Calculated properties

Calculations on a defect pair of an As-for-N substitution and a Fe-for-Ga substitution in gallium nitride (charge +1, spin 2, about C3v symmetry, nucleus: Ga with 4 N at 1.94 to 1.95 Å, 3.25 Å from the atom with the most spin, mean of 6 alike) with r²SCAN on HSE06 geometries (remark: may be spin-contaminated; the isotropic part lacks core polarization; in a test radical the isotropic part was over 25% off the all-electron value) yield an isotropic ⁶⁹Ga hyperfine coupling a of 12.0 MHz and an axial ⁶⁹Ga hyperfine coupling b (A∥ = a + 2b) of 1.55 MHz.
Calculations on Ca on Ga's site next to Li on Ga's site in β-Ga2O3 [C2/m] (charge -2, spin 1/2, on the Ga site with 4 O at a mean 1.84 Å and the Ga site with 6 O at a mean 2.00 Å, about C1 symmetry, nucleus: Ga with 6 O at 1.84 to 2.12 Å, 4.14 Å from the atom with the most spin) with PBEsol on HSE06 geometries (remark: the isotropic part lacks core polarization) yield an isotropic ⁶⁹Ga hyperfine coupling a of -16.3 MHz and an axial ⁶⁹Ga hyperfine coupling b (A∥ = a + 2b) of 1.23 MHz.